A neutral Ga_As center (site 2 of 2) in GaIn6P5As2 (space group Cm) (42-atom cell, μi = μi(pure element)) was studied in HSE06 (remark: doubtful: it includes the strain energy of another functional's geometry), where its formation energy equals 2.31 eV.

A neutral V_Y center in Rh3Y2Si (space group R-3m) (24-atom cell, μi = μi(pure element)) was studied in HSE06 (remark: doubtful: it includes the strain energy of another functional's geometry), where its formation energy equals 2.06 eV.

A neutral S-on-Sn antisite in SnZrNb2S8 (space group P3m1) (48-atom cell, from the pure elements) was studied in r²SCAN+D3(BJ), where its formation energy equals 3.03 eV.

A neutral Zr_Hf center (site 1 of 3) in Zr2Hf3SSe9 (space group P3m1) (45-atom cell, μi = μi(pure element)) was studied in vdW-DF3-opt2 (remark: doubtful: it includes the strain energy of another functional's geometry), where its formation energy equals 0.01 eV.

A neutral V_F center (next to 1 Cl and 5 Cs) in Cs2BrClF2 (space group I4mm) (30-atom cell, μi = μi(pure element)) was studied in PBEsol, where its formation energy equals 2.78 eV.

A neutral O interstitial in CdS (space group R3m) (40-atom cell, S-rich) was studied in LDA (remark: doubtful: it includes the strain energy of another functional's geometry), where its formation energy equals -0.45 eV.

A neutral V_Au center (6-fold site) in Sn3Au3Sr (space group Pmmn) (28-atom cell, μi = μi(pure element)) was studied in PET-OMat-S (machine-learned potential), where its formation energy equals 0.70 eV.

Within PET-OMAD-S (machine-learned potential), a neutral Ga-on-Ru antisite (6-fold site) in Y3Ru3Ga8 (space group C2/m) (28-atom cell, from the pure elements) is found to have a formation energy of 0.02 eV.

Within HSE06, a neutral Se_S center in Ba4SSe3 (space group R-3m) (32-atom cell, μi = μi(pure element)) (remark: doubtful: it includes the strain energy of another functional's geometry) is found to have a formation energy of 0.04 eV.

A neutral V_Co center in CoBaF6 (space group R-3m) (32-atom cell, μi = μi(pure element)) was studied in r²SCAN (remark: doubtful: the run may have ended in a false, metastable or unconverged electronic or spin state), where its formation energy equals 11.44 eV.

Within HSE06, a neutral Co_Al center (next to 6 Al, 4 Cu and 1 Rh) in Al6Cu2CoRh (space group P3m1) (30-atom cell, μi = μi(pure element)) (remark: doubtful: it includes the strain energy of another functional's geometry) is found to have a formation energy of 0.54 eV.

Within PET-OMat-S (machine-learned potential), a neutral In vacancy in Ti3Ir4In (space group P4/mmm) (32-atom cell, from the pure elements) is found to have a formation energy of 1.34 eV.

A neutral Zn vacancy (site 6 of 8) in Zn8SSe4Te3 (space group Pm) (32-atom cell, from the pure elements) was studied in LDA (remark: doubtful), where its formation energy equals 2.70 eV.

Within LDA, a neutral Al interstitial in LiHg2AlSe4 (space group I-4) (40-atom cell, from the pure elements) (remark: doubtful: it includes the strain energy of another functional's geometry) is found to have a formation energy of 1.18 eV.

Within optB86b-vdW, a neutral Al-on-Ga antisite in GaAl3N4 (space group I-42m) (40-atom cell, from the pure elements) (remark: doubtful: it includes the strain energy of another functional's geometry) is found to have a formation energy of -1.93 eV.

A neutral Au vacancy in Cs2AuAs (space group Cmcm) (32-atom cell, from the pure elements) was studied in MACE-MPA-0 (machine-learned potential) (remark: doubtful: it relaxed to a cell whose proportions differ from the given one's by over 8%), where its formation energy equals 1.46 eV.

Within rMS-RPBEl, a neutral Sc_Sb center in Ga3Sc10Sb3 (space group P-62m) (32-atom cell, μi = μi(pure element)) (remark: doubtful: it includes the strain energy of another functional's geometry) is found to have a formation energy of 3.84 eV.

Within PBEsol, a neutral Ge vacancy in Ti4Si3Ge (space group P2/m) (32-atom cell, from the pure elements) is found to have a formation energy of 2.28 eV.

Within r²SCAN, a neutral P_Al center in AlGa3N2P2 (space group Amm2) (32-atom cell, μi = μi(pure element)) is found to have a formation energy of 2.84 eV.

Within PET-MAD-S 1.6 (machine-learned potential), a neutral V_Pd center in Ga4PdSc (space group P2_1/m) (24-atom cell, μi = μi(pure element)) is found to have a formation energy of 1.63 eV.

A neutral V_Cl center (site 2 of 2) in MoO2Cl2 (dichlorodioxomolybdenum(VI)) (space group Cc) (30-atom cell, μi = μi(pure element)) was studied in LDA (remark: doubtful: it includes the strain energy of another functional's geometry), where its formation energy equals 2.13 eV.

Within PET-OMat-S (machine-learned potential), a neutral Al vacancy in Mn3AlB4 (space group Pmmm) (32-atom cell, from the pure elements) is found to have a formation energy of 2.19 eV.

A neutral Al_Ir center in Al5Cu3Ir2 (space group C2/m) (30-atom cell, μi = μi(pure element)) was studied in HSE06 (remark: doubtful: it includes the strain energy of another functional's geometry), where its formation energy equals 1.75 eV.

A neutral O vacancy (site 2 of 5) in BaUSi2O8 (space group Cmcm) (24-atom cell, from the pure elements) was studied in PBEsol, where its formation energy equals 4.46 eV.

Within MACE-MPA-0 (machine-learned potential), a neutral V_Rh center in InRh4NbMg2 (space group P4/mmm) (32-atom cell, μi = μi(pure element)) is found to have a formation energy of 1.65 eV.

Within HSE06, a neutral H_i center in AgAuHf (space group I4mm) (27-atom cell, μi = μi(pure element)) (remark: doubtful: it includes the strain energy of another functional's geometry) is found to have a formation energy of 0.01 eV.

Within HSE06, a neutral Al-on-Y antisite in YScPt4Al2 (space group P-6m2) (32-atom cell, from the pure elements) (remark: doubtful: it includes the strain energy of another functional's geometry) is found to have a formation energy of 1.64 eV.

A neutral V_Zn center (8-fold site) in Sn3Zn6Sr2 (space group P31m) (33-atom cell, μi = μi(pure element)) was studied in HSE06 (remark: doubtful: it includes the strain energy of another functional's geometry), where its formation energy equals 1.07 eV.

Within HSE06, a neutral Te_Ca center (site 1 of 2) in AgCa2TeO6 (space group P1) (30-atom cell, μi = μi(pure element)) (remark: doubtful: it includes the strain energy of another functional's geometry) is found to have a formation energy of 3.68 eV.

A neutral V_Ge center in GaCo2Ge (space group Fm-3m) (32-atom cell, μi = μi(pure element)) was studied in LDA (remark: doubtful), where its formation energy equals 0.96 eV.

A neutral Ca_Sn center (site 3 of 3) in Sn8IrCa2 (space group P4/mmm) (33-atom cell, μi = μi(pure element)) was studied in PET-OMat-S (machine-learned potential), where its formation energy equals -0.89 eV.

Within LDA, a neutral Ta_Te center (site 2 of 3) in W3TaS5Te3 (space group Pm) (24-atom cell, μi = μi(pure element)) (remark: doubtful: it includes the strain energy of another functional's geometry) is found to have a formation energy of 3.12 eV.